DFT-PBE predicts that Mn2CuZn (space group P4/mmm) (remark: not the ground state) has a density of states within about 0.2 eV of the Fermi energy of 0.929 states/eV per atom, an average v$_F$ of 2.668 10⁵ m/s, a spin polarization ratio near the Fermi energy of -60.30 % and a maximum site-projected spin moment of 3.218 μB.
RPBE predicts that ZrVC$_2$ (space group C2/m) has a density of states within about 0.2 eV of the Fermi energy of 0.456 states/eV per atom.
DFT (LDA) gives Ni$_3$Ag$_3$Sn$_2$ (space group Pmm2) (-1.6% uniaxial strain along [001]) a density of states within about 0.2 eV of the Fermi energy of 0.634 states/eV per atom.
DFT-PBEsol gives TaVWN3 (space group Amm2) a density of states within about 0.2 eV of the Fermi energy of 0.401 states/eV per atom.
DFT-PBEsol predicts that HfNbN2 (space group P4/mmm) has a density of states within about 0.2 eV of the Fermi energy of 0.424 states/eV per atom, an arithmetic mean of the Voigt and Reuss shear moduli of 162.5 GPa, an isotropic Young's modulus in the Voigt–Reuss–Hill (VRH) scheme of 415.0 GPa, an elastic stiffness c11 of 518.3 GPa, an elastic stiffness c12 of 291.8 GPa and an elastic stiffness c13 of 125.0 GPa.
DFT-PBE predicts that Nb$_3$W$_4$ (space group Cm) (remark: doubtful: the differences between the cells may be largely numerical noise or rounding) has a density of states within about 0.2 eV of the Fermi energy of 0.545 states/eV per atom.
DFT-r2SCAN predicts that Al$_2$TeS (space group Fmmm) (at 2 GPa) has a density of states within about 0.2 eV of the Fermi energy of 0.109 states/eV per atom.
DFT-PBEsol gives L21 Cu$_2$CoSn a density of states within about 0.2 eV of the Fermi energy of 0.788 states/eV per atom, an average v$_F$ of 3.858 10⁵ m/s, a spin polarization ratio near the Fermi energy of -41.73 % and a maximum site-projected spin moment of 0.785 μB.
vdW-DF2 gives FePd3 (space group P4/mmm) (on the lattice of FeCo3) a density of states within about 0.2 eV of the Fermi energy of 0.740 states/eV per atom, an average v$_F$ of 4.869 10⁵ m/s, a spin polarization ratio near the Fermi energy of 0.52 % and a maximum site-projected spin moment of 2.493 μB. Experiment gives unstrained FePd3 (Pm-3m) an ordered moment of 3 μB (for Fe, atomically ordered, neutron diffraction).
rev-vdW-DF2 predicts that Ge6SiC3 (space group R3m) has a density of states within about 0.2 eV of the Fermi energy of 0.310 states/eV per atom.
revPBE gives CaSrRu$_2$O$_6$ (space group Imm2) a density of states within about 0.2 eV of the Fermi energy of 0.450 states/eV per atom, a spin polarization ratio near the Fermi energy of -55.75 % and a maximum site-projected spin moment of 1.278 μB.
DFT (LDA) gives CuBSe$_2$ (space group P3m1) a density of states within about 0.2 eV of the Fermi energy of 0.264 states/eV per atom and an average v$_F$ of 3.590 10⁵ m/s.